Compound  Space group  System  experiment  Theory  Result
Zn2SSe  I-42d  +1% biaxial strain in the (110) plane  -  DD-RSH-CAM  calculated direct band gap 3.238 eV
Ag3Tl2BiO6  C2/m  +0.8% biaxial strain in the (100) plane  -  HSE06 hybrid DFT  calculated band gap 2.07 eV
manganese silicide (MnSi)  #221  -  MnSi (P213): band gap = 0 eV (a metal, no gap)  MS-PBEl  calculated band gap 0.00 eV
MoNiGa  #107  -  -  HSE06 hybrid DFT  lowest zone-centre optic mode frequency (negative when imaginary) 157.1 cm⁻¹
MgGa2GeN4  I-42m  on the lattice of MgGa2SnN4  -  r2SCAN+rVV10  calculated direct band gap 1.988 eV
Sc<sub>3</sub>Ru<sub>3</sub>Ge<sub>2</sub>Si  #189  -  -  DFT (PBEsol)  V/N 15.4 Å^3/atom
Mo<sub>2</sub>TaVC<sub>2</sub>  #8  -  -  DFT (PBEsol)  formation energy per atom -0.30 eV atom⁻¹
Ga<sub>2</sub>SeS  #156  +1.5% strain along [1-100], no Poisson relaxation  -  DFT-LDA  calculated band gap 0.94 eV
Zr8Pd  I4/mmm  -  -  r2SCAN+SOC  calculated band gap 0.00 eV
Sn<sub>2</sub>GeSi<sub>5</sub>  #111  +3% uniaxial deformation along [110]  -  r2SCAN meta-GGA  a 5.818 Å; lattice parameter c 5.715 Å; ρ<sub>calc</sub> 3.869 g/cc; mean nearest-neighbor separation 2.454 Å; shortest center-to-vertex distance in the Sn coordination polyhedron 2.567 Å; largest Sn–ligand distance in the first coordination shell 2.586 Å
GaAlBAs3  P3m1  -3% biaxial strain in the (0001) plane  -  SCAN  calculated band gap 0.69 eV
Ag<sub>4</sub>SnSb  #99  -  -  r2SCAN meta-GGA  V/N 20.8 Å^3/atom
VNbCSn  #164  -  -  DFT (PBEsol)  lowest zone-centre optic mode frequency (negative when imaginary) 74.99 cm⁻¹; phonon-limited in-plane resistivity ρ<sub>ab</sub> at 300 K 17.54 uOhm cm; 300 K lattice-scattering resistivity along c 43.95 uOhm cm; electron-phonon interaction constant lambda 0.461; electron mean free path at 300 K 5.298 nm
TaNbV4  F-43m  on the lattice of ZrNbV4  -  DFT (PBEsol)  lowest zone-centre optic mode frequency (negative when imaginary) 150.4 cm⁻¹
Cd4HgTe5  I-4m2  -  -  PET-OMat-S (machine-learned potential)  V/N 36.5 Å^3/atom
HfTiN<sub>2</sub>S  #107  -  -  LC-ωPBE+SOC  V/N 17.9 Å^3/atom